With DFT-r2SCAN, we obtain for orthorhombic YBa2Cu3O7 a longest distance from Cu to its first shell of neighbours of 2.271 Å.